According to PBE+D3(BJ), a two-dimensional (2D) nanosheet of WCSe (space group Pmn2₁) (1 layer) has an avg. NN distance rNN of 2.031 Å, an out-of-plane distance between the outermost atoms of 4.633 Å, an a-axis lattice constant of 3.091 Å and a unit-cell edge length b of 4.333 Å. According to MACE-MPA-0 (machine-learned potential), a neutral P monovacancy (V_{P}) in SrCuP (space group P6₃/mmc) (24-atom cell, from the pure elements) has a ΔEf of 3.45 eV. According to revPBE, the (0001) surface of hcp gadolinium (space group P6₃/mmc) (8.7 Å film) (remark: doubtful: it includes the strain energy of another functional's geometry) has a surface energy γ of 0.82 J m-2. At the PBEsol level, a (100) surface slab of CoGe (cobalt monogermanide) (about 11 Å thick, with Pt for the outermost Co) shows a work function Φ of 5.17 eV. According to r2SCAN+rVV10, a two-dimensional (2D) nanosheet of PbSiCTe (space group R3m) (1 layer) (remark: doubtful) has a VBM depth below vacuum of 4.45 eV. According to PBEsol, CoCuGeSi (space group Pmc2₁) has an electronic DOS in a window of about ±0.2 eV centered on the Fermi energy of 0.316 states/eV per atom. At the r²SCAN level, ordered IrMo₀.₅W₀.₅O₅ (space group Cm) (remark: doubtful: it includes the strain energy of another functional's geometry) shows an excess enthalpy over a mechanical mixture of Amm2 IrMoO₅ and Amm2 IrWO₅ of -0.882 meV per atom. At the LDA level, the (100) surface of InI (indium(I) iodide) (space group Cmcm) (4.7 Å film) shows an electron affinity χ of 3.68 eV. At the PBE level, neutral interstitial Cu (Cuᵢ) in marcasite-type iron diselenide (space group Pnnm) (24-atom cell) (remark: doubtful: the moment doesn't fit the electron count, so bands are partly filled on this k-mesh) shows a computed widest DOS gap near the Fermi level EF of 0.230 eV and a computed HOMO-LUMO gap of 0.000 eV. When undoped FeSe2 (orthorhombic, Pnnm) is measured, the band gap is 1.0 eV. According to PBE, the (112̄0) surface of CuPt-ordered GaAs₀.₅Sb₀.₅ (8.5 Å film) has a VBM depth below vacuum of 4.75 eV. At the PBE+D3(BJ) level, a neutral W-on-Ta antisite (W_{Ta}) in WTaS₂Se₂ (space group P3m1) (24-atom cell) shows an electronic DOS in a window of about ±0.4 eV centered on the Fermi energy of 0.289 states/eV per atom. At the revPBE+D3(BJ) level, CsLiBrCl (space group P4/nmm) shows a bulk modulus B0 of 16 GPa. At the LDA level, a neutral N monovacancy (V_{N}) in ordered In₀.₅Al₀.₅N (space group I4̄2d) (32-atom cell, from the pure elements) shows a ΔEf of 3.71 eV. At the LDA level, a Zr-for-Ti substitution (Zr_{Ti}) in O3-NaTiO₂ (1 in 7) shows an electronic DOS in a window of about ±0.4 eV centered on the Fermi energy of 0.406 states/eV per atom. According to SevenNet-0 (machine-learned potential), a neutral Au monovacancy (V_{Au}) in Na₂AuSn (space group F4̄3m) (32-atom cell, from the pure elements) has a ΔEf of 1.28 eV. At the r²SCAN level, a neutral N vacancy (site 3 of 3) in Ti6CN5 (space group P-1) (24-atom cell, from the pure elements) shows a ΔEf of 3.14 eV. At the LDA level, the (001) surface of Ta₂O₅ (tantalum pentoxide) (space group C2/m) (13.8 Å film) shows a VBM depth below vacuum of 6.73 eV. According to PBE, ordered Hf₀.₂₅Zr₀.₇₅O₂ (space group I4̄2m) has a computed widest DOS gap near the Fermi level EF of 4.103 eV and a computed HOMO-LUMO gap of 4.103 eV. According to RPBE, the (112̄0) surface of ordered Hg₀.₄Mg₀.₆S₀.₈Se₀.₂ (space group R3m) (8.2 Å film) has a surface energy γ of 0.32 J m-2. At the PBE level, the (11-20) surface of SrAuBi (space group P63/mmc) (7.3 Å film) shows an avg. NN distance rNN of 2.964 Å, a film thickness measured between the outermost atomic centers of 5.526 Å and a minimum interatomic distance of 2.765 Å. At the SevenNet-l3i5 (machine-learned potential) level, CoCuAl₂ (space group Pmn2₁) shows a V/N of 12.7 Å³/atom. According to r²SCAN, the (001) surface of B31 rhodium germanide (9.7 Å film) (remark: doubtful: it includes the strain energy of another functional's geometry) has a surface energy γ of 1.63 J m-2. At the PBEsol level, the (110) surface of Sc3In2N5 (space group I4/mmm) (9.1 Å film) shows a surface energy γ of 1.09 J m-2. At the PBE+D3(BJ) level, a sheet of Al2SeS (space group R3m) (3 layers) shows a computed minimum vertical band gap of 2.420 eV. According to SCAN, a neutral Rb self-interstitial (Rbᵢ) in K2PtCl6-type Rb₂WCl₆ (36-atom cell, from the pure elements) (remark: doubtful: it includes the strain energy of another functional's geometry) has a ΔEf of -0.19 eV. According to LDA, a sheet of WMoSe4 (space group Pmmn) (2 layers) has a VBM depth below vacuum of 5.26 eV. According to r²SCAN, the (110) surface of InSb (indium antimonide) (6.9 Å film) has a computed minimum vertical band gap of 1.055 eV. Experimentally, bulk InSb (zincblende, F-43m) has a band gap of 0.18 eV (298 K). At the PBE level, a two-dimensional (2D) nanosheet of Cd₂FeCoBr₈ shows a max. atomic spin moment ms of 3.560 μ_B and a mixing enthalpy ΔH_mix with respect to CdFeBr₄ and CdCoBr₄ in the same 2D structure of -0.097 meV per atom. According to r2SCANh, a neutral O self-interstitial (Oᵢ) in α-quartz germanium dioxide (27-atom cell) has a computed widest DOS gap near the Fermi level EF of 3.890 eV and a computed HOMO-LUMO gap of 3.890 eV. Measurements on undoped GeO2 (hexagonal, quartz type, P3121) find a band gap of 6.6 eV. At the PET-OMat-S (machine-learned potential) level, Hf₂TiCN₂ (space group Imm2) (remark: without LO-TO splitting) shows a highest phonon wavenumber at q = 0 (without LO–TO splitting) of 628 1/cm. According to PBEsol, CaBi2O6 (space group Pmn21) has an orientationally averaged effective hole mass (harmonic average) of 3.332 m0. According to PBEsol, neutral interstitial O (Oᵢ) in ordered W₀.₅Mo₀.₅N (space group P3m1) (32-atom cell) has an electronic DOS in a window of about ±0.4 eV centered on the Fermi energy of 0.341 states/eV per atom.